Calculated properties

Formula; Symmetry; System; Method; Remark; Result
amorphous InGaZnO4; -; "In atom (bonded to 5 O; 3.20 Å from the defect) at an O vacancy holding one H (charge -1; as H on metal; the missing O was bonded to 3 In; nearest metals In at 1.7 Å, In at 1.8 Å, In at 2.2 Å, Zn at 3.1 Å and In at 3.2 Å)"; HSE06 on r2SCAN geometries; "such values missed their lab check, which had only other elements; a learned potential made the glass; it may ionize in a larger cell; metals trap two of the electrons, and in HSE06 such forms are almost never as stable as charge +1; the sign means little, as η is near 1"; quadrupole coupling C_Q of ¹¹⁵In -210 MHz
cobalt at the coherent interface between Rh(111) and Ru(0001); -; one solute per 0.75 nm² of interface, lattice-matched at 1:1 surface cells with a 0° twist, mismatch strain of -0.6% and -0.6% taken up by Ru; RPBE; "not checked against measurements; an idealized interface, with no sites tried inside the Ru"; segregation energy from a substitutional site in bulk Rh (negative if bound) (most stable site) 0.03 eV
Si(100)(2×1)-Cl, one Cl atop each dimer atom; -; etch step (*Si)2(*SiCl)SiCl + F(g) → (*Si)2SiClF + *SiCl• (F• breaking the Si-Si dimer bond), 1.18 nm² supercell; r2SCAN+rVV10; not checked against measurements; reaction energy (from the separated reactants to the product) -3.79 eV
c-BN; -; Be–H complex (Be_B–Hᵢ), charge -1, spin 1/2, about C3v symmetry, nucleus: B with 4 N at 1.54 to 1.59 Å and 1 H at 1.62 Å, 1.62 Å from the atom with the most spin, mean of 3 alike; r2SCAN on HSE06 geometries; this charge is never the stable one; "quadrupole coupling eQVzz/h of ¹¹B -0.48 MHz; net spin on the atom (in its Voronoi cell) 0.003 electrons"
Ta4N5; I4/m; Mo on Ta's site; r²SCAN; not checked against measurements; solution energy (against bulk Mo and bulk Ta) 1.71 eV
NbN; #187; cadmium impurity atoms dissolved, rich limits from the elemental reference phases or the onset of spontaneous vacancy formation, neglecting secondary compound phases; optB86b-vdW on r2SCAN geometries; "the same calculation in r2SCAN missed its lab check; a structure wasn't relaxed in its final electronic state"; "equilibrium activation energy of diffusion by Nb vacancies, from its most stable site (Nb-rich) 6.18 eV; equilibrium activation energy of diffusion by Nb vacancies, from its most stable site (N-rich) 3.51 eV"
β-Si₃N₄; -; C–Mg complex (CN–MgSi), charge 0, spin 1/2, on the N site with 3 Si at a mean 1.73 Å, about C1 symmetry, nucleus: C with 1 N at 1.53 Å, 2 Si at 1.91 Å and 1 Mg at 2.27 Å, part of the defect and with the most spin; HSE06; -; "principal ¹³C hyperfine value (smallest in size) 22.6 MHz; principal ¹³C hyperfine value (middle in size) 25.5 MHz; principal ¹³C hyperfine value (largest in size) 227 MHz; core-polarization part of the isotropic ¹³C hyperfine coupling -78.1 MHz"
exchange reaction YCl₃(g) + AlH(CH₃)₂(g) → YHCl₂(g) + Al(CH₃)₂Cl(g); -; -; ωB97X-D3(BJ); -; "Y-Cl distance (reacting bond in the first reactant) 2.43 Å; Y-Cl Mayer bond order (reacting bond in the first reactant) 1.02; Hirshfeld charge on the Y in the first reactant 0.87 e; Al-H distance (reacting bond in the second reactant) 1.59 Å; Al-H Mayer bond order (reacting bond in the second reactant) 0.94; Hirshfeld charge on the Al in the second reactant 0.55 e"
amorphous In-Zn oxide (In:Zn = 5:1); -; "O atom (neighbours Zn at 2.04 Å (which has 4 O), In at 2.07 Å (5 O), In at 2.16 Å (6 O), In at 2.52 Å (6 O); 2.38 Å from the defect) at an O vacancy (charge +2; the missing O was bonded to 4 In; nearest metals In at 2.4 Å, In at 2.4 Å, In at 2.5 Å, In at 2.6 Å and Zn at 3.7 Å)"; r²SCAN; "such values missed their lab check; a learned potential made the glass; the sign means little, as η is near 1"; "quadrupole coupling C_Q of ¹⁷O -2.85 MHz; field-gradient asymmetry η 0.91"
Ir(111), with a quarter layer of O in fcc hollows (2×2); -; "surface O atom (bonded to Ir, and to Ti of the adsorbate; 0.8 Å above the adsorbate-free surface's top heavy atom) beside intact adsorbed TiBr4, coverage 0.98 per nm²"; PBEsol ΔSCF on r2SCAN+rVV10 geometries; "its lab check passed, but had no case like this; at best metastable, as a reacted form is lower; a bond of the surface opens"; core-level O 1s binding energy (from the Fermi level, calibrated to one measured line) 529.96 eV
hydroxylated α-Al2O3(0001), with 15.3 bridging OH per nm²; -; "reaction O-H* + (O)2SiHCl* → (O)3SiH* + HCl (later ligand exchange; following O-H* + SiHCl3 → O-SiHCl2* + HCl and then O-H* + O-SiHCl2* → (O)2SiHCl* + HCl; the grafted Si is bonded to two O of the surface), 1.37 nm² cell"; r2SCAN+rVV10; -; length of the new Si-O bond in the product 1.64 Å
TS2 of the aqueous Ge(OGeH₃)₂(OH)-OGeH₃ + F⁻ reaction (Ge–O cleavage, cluster model of GeO₂); -; "3 further explicit waters, etchant at 1 mol/L, associative path; at this point: 2 H transfers"; ωB97M-V/SMD//B3LYP-D4; -; "Ge-O Wiberg bond order (bond to the leaving group) 0.75; intrinsic atomic orbital charge on the central Ge 1.70 e; intrinsic atomic orbital charge on the leaving O -0.95 e"
Ru incorporated on an interfacial Al lattice site in a commensurate Al₃Sc(111)/Ti(0001) heterostructure; -; one solute per 0.87 nm² of interface, lattice-matched at 1:4 surface cells with a 0° twist, mismatch strain of -1.6% and -1.6% taken up by Ti; PBEsol; "the same calculation in r2SCAN missed its lab check; an idealized interface, with no sites tried inside the Ti; the conductor would break within itself first"; Rice-Wang change in the work of separation per solute atom (negative if embrittling) (solute on the Al3Sc fracture surface) 0.17 eV
clean Si(001)-(2×1) under +1.5% biaxial strain; -; neutral Bi atom on Si's site, 2.44 nm² supercell; RPBE//r2SCAN+rVV10; "r2SCAN+rVV10 missed its lab check; the reference's carrier lies at the surface, so it depends on that one's depth"; "segregation energy from the ninth atomic layer to the top atomic layer (negative if favourable) -2.07 eV; segregation energy from the ninth atomic layer to the second atomic layer (negative if favourable) -0.66 eV; segregation energy from the ninth atomic layer to the third atomic layer (between the dimer rows) (negative if favourable) -0.51 eV; segregation energy from the ninth atomic layer to the third atomic layer (under a dimer row) (negative if favourable) -0.17 eV; segregation energy from the ninth atomic layer to the fourth atomic layer (between the dimer rows) (negative if favourable) -0.41 eV; segregation energy from the ninth atomic layer to the fourth atomic layer (under a dimer row) (negative if favourable) -0.27 eV"
O-vacancy defect near the interface between Al₂SiO₅ and GaN(0001); -; 2.5 Å into the amorphous Al2SiO5 from interface 2, the N face, (000-1), of GaN against Al2SiO5, at a site bonded to 1 Al + 1 Si, Fermi level at the VBM of GaN, against O2 molecules; HSE06; "one site in one model; not converged with the cell's size; not checked against measurements"; "formation energy (charge +1) 2.94 eV; formation energy (charge 0) 4.99 eV"
aqueous conversion of [Cu(H2P2O7)(H2O)2]⁻ (distorted T-shaped, singlet, ligand bound by 1 phosphoryl O, protonated at phosphoryl O ×2) to [Cu(H2P2O7)(H2O)3]⁻ (tetrahedral, singlet, ligand bound by 1 phosphoryl O, protonated at phosphoryl O ×2); -; "balanced by liquid water; ligand, in any protonation state: pyrophosphate"; PBE0-D3(BJ)/SMD//B3LYP-D4 with no outer waters; not checked against measurements; standard Gibbs energy change at 25 °C 12.0 kJ/mol
short-circuited Mo(110)/ZrO₂(001)/Mo(110) capacitor with a polar Pca2_1 film; -; 8 cation planes thick, bcc Mo strained to fit the film, abrupt single-domain model, polarization counted from cubic fluorite, with 1/2 O added for each outermost cation at its top interface, polarized away from the top interface; PBEsol with a finer k-mesh on r2SCAN+rVV10 geometries; the same calculation in HSE06 missed its lab check; "electron barrier (interface that the polarization points away from) 1.04 eV; electron barrier (interface that the polarization points toward) 1.26 eV; hole barrier (interface that the polarization points away from) 2.79 eV; hole barrier (interface that the polarization points toward) 2.58 eV"
a free-standing (110) film of 6 cation layers cut from tetragonal (P42/nmc) Hf0.5Zr0.5O2; -; indexed on a 3.6 × 3.6 × 5.2 Å cell, Hf and Zr in alternate planes, with 4 H2O taken up on each face per 26 Å² cell; r2SCAN+rVV10; "this method missed its lab check; the bare film is only metastable"; energy change from the bare film (per H2O taken up, negative if favorable) -1.378 eV
4H-SiC; P63mc; Mg on Si's site, 4H polytype, charge -1, nearly C3v symmetry, local vibrational mode: the highest of 4, mostly of atoms other than the defect's Mg, in a phonon gap; PBEsol at r2SCAN's lattice; its lab check passed, but had no case like this; harmonic wavenumber (96-site cell, one k-point) 690 cm-1
Ru(0001) surface with a 1/4 ML p(2×2) oxygen adlayer in hcp hollow sites; -; N atom (bonded to 2 C and Hf, and to Ru of the surface) of intact adsorbed HfCp(NMe2)3, adsorbed at an areal density of 0.99/nm²; PBEsol ΔSCF on r2SCAN+rVV10 geometries; not checked against measurements; core-level N 1s binding-energy shift (relative to N bonded to 2 C and Hf in gaseous HfCp(NMe2)3, a mean over 3 such atoms, after adding the adsorbate-free surface's work function) 0.45 eV
rutile GeO₂; #136; As on the Ge site (AsGe), spin magnetic moments of 1 and 0 μB in charge states 0 and -1, respectively; HSE06; one charge is never the lowest (negative U); "transition level above valence band (0/-1) 3.41 eV; transition level below conduction band (0/-1) 0.36 eV"
hexagonal GaN; -; Mn–Zn complex (MnGa–ZnGa), most stable geometry for each charge state; HSE06; not checked against measurements; "transition level above the valence band top at a hydrostatic volume change of -1.5% (0/-1) 1.391 eV; transition level above the valence band top at a hydrostatic volume change of +1.5% (0/-1) 1.305 eV; transition level above the valence band top at -2% biaxial strain in the (001) plane (0/-1) 1.322 eV; transition level above the valence band top at +2% biaxial strain in the (001) plane (0/-1) 1.165 eV; transition level above the valence band top at -1% strain under uniaxial stress along [100] in the most favourable orientation (0/-1) 1.331 eV; transition level above the valence band top at +1% strain under uniaxial stress along [100] in the most favourable orientation (0/-1) 1.328 eV"
In3AlAs4; P-43m; K on Al's site, an ordered alloy, in the growth that favours it most, with chemical potentials relative to the elements of -1.23 eV for K and -1.1 eV for Al; r2SCAN+rVV10 with HSE06 band edges; "not converged with the cell's size; not checked against measurements"; "formation energy with Fermi level at valence band top (charge +2) 3.35 eV; formation energy with Fermi level at valence band top (charge +1) 2.97 eV; formation energy with Fermi level at valence band top (charge 0) 3.08 eV; formation energy with Fermi level at valence band top (charge -2) 4.20 eV"
interstitially incorporated V in amorphous WSi₂; -; relaxed from the largest voids, site-averaged; PBEsol on r2SCAN geometries; "not checked against measurements; a learned potential made the glass"; solution energy (against bulk V) -0.72 eV